First-principles data

When the reaction 13 Al(CH3CH(CH2)CH3)3(g) + 3 TiCl4(g) → Ti3Al(s) + 12 Al(CH3CH(CH2)CH3)2Cl(g) + 15/2 CH3CH(CH3)CH3(g) + 15/2 CH3C(CH2)CH3(g) is calculated with optB88-vdW//rev-vdW-DF2 (remark: this method missed its lab check, putting depositions too far uphill), the reaction energy from total electronic energies is -0.43 eV, the Gibbs free energy of reaction at 200 °C and 1 bar partial pressure of each gas is -9.44 eV, the Gibbs free energy of reaction at 300 °C and 1 bar partial pressure of each gas is -11.24 eV and the Gibbs free energy of reaction at 400 °C and 1 bar partial pressure of each gas is -13.01 eV. We ran transition-state theory on HSE06-D3(BJ)//r²SCAN+rVV10 on the reaction SiHCl3(g) + H* → SiHCl2* + HCl(g) (exchange with a surface group; the two bonds swap partners) at a surface Si atom that is rebonded to a step on Si(001)-(2×1)-H surface with SB steps (rebonded) (slab model with a 4.73 nm² lateral cell) (remark: not checked against measurements) and found that its log10[k(800 °C)/s⁻¹], starting from the adsorbed state is 4.5 and its log10[k(1000 °C)/s⁻¹], starting from the adsorbed state is 5.9. We ran r²SCAN on rutile IrO2 (remark: not checked against measurements) and found that its product of bulk resistivity and electron mean free path for current along a, with constant mean free path is 10.6 ×10⁻¹⁶ Ω m², its (ρ₀λ)_c, constant mean free path is 15.8 ×10⁻¹⁶ Ω m² and its orientation-averaged ρ₀λ figure of merit in the constant-mean-free-path approximation is 11.9 ×10⁻¹⁶ Ω m². When the reaction between surface-bound NH3 and one bromine adatom that leaves NH2 and HBr adsorbed on the Si-terminated (10-11) face of hexagonal MoSi2 is calculated with optB88-vdW//rev-vdW-DF2 (remark: not checked against measurements; the surface itself rearranges), the energy change of the surface reaction, each species adsorbed on its own is 0.81 eV. We ran r²SCAN on an extra Al atom in amorphous Na2Si2O5 (mean over cells' lowest sites) (remark: not checked against measurements; a learned potential made the glass; charge or spin leaves the guest in some cells) and found that its (+/0) level relative to the valence band maximum is 3.86 eV. We ran RPBE//rev-vdW-DF2 on the step in which adsorbed CH2CHCH and adsorbed O react to give adsorbed CH2CCH and adsorbed OH on Cu(111) and found that its E_act vs. separately adsorbed reactants is 1.08 eV. We ran r²SCAN on an In atom (bonded to 5 O; to 6 O without the defect; 3.28 Å from the defect) at an O vacancy (charge +2; the missing O was bonded to 2 In and 2 Zn; nearest metals Zn at 1.7 Å, In at 2.6 Å, Ga at 3.0 Å, Zn at 3.1 Å and Zn at 3.2 Å) in amorphous In-Ga-Zn oxide (In:Ga:Zn = 1:1:2) (remark: not checked against measurements; a learned potential made the glass; includes a lasting rearrangement of the glass; without the cell's charged background, about 0.2 eV higher per unit of positive charge; with the core hole its sign may differ) and found that its initial-state In 1s core-level shift (CLS) from the mean In binding energy in the defect-free film is -0.07 eV and its In 1s binding energy shift in the initial-state approximation, relative to the same atom without the defect is -0.34 eV. We ran GGA-PBEsol on the band of the skeletal bend at Sn bonded to two F and four O (mixed with the symmetric Sn-F stretch of F bonded to two Sn; 2 modes per cell) on fluorinated rutile SnO2(110), with 4.7 terminal F and 4.7 bridging F per nm² (computational cell 1.3 nm² in area) (remark: not checked against measurements) and found that its integrated IR absorption intensity per cell, polarised along the surface normal is 51 km/mol.